{"compound": "Ge2LaRh4", "space_group": "P4_2/mnm", "system": "neutral Rh vacancy, 28 atoms/cell", "method": "HSE", "density of electronic states g(E) within roughly 0.4 eV on either side of the Fermi level [states/eV per atom]": 0.506}
{"compound": "Mo8Ta3", "space_group": "C2/m", "method": "r²SCAN", "density of electronic states g(E) within roughly 0.4 eV on either side of the Fermi level [states/eV per atom]": 0.467}
{"compound": "ordered Hf0.5Ti1.5AlC", "space_group": "P3m1", "method": "rev-vdW-DF2", "density of electronic states g(E) within roughly 0.4 eV on either side of the Fermi level [states/eV per atom]": 0.389}
{"compound": "AlNi2Ti3", "space_group": "P4/mmm", "method": "HSEsol", "density of electronic states g(E) within roughly 0.4 eV on either side of the Fermi level [states/eV per atom]": 0.707}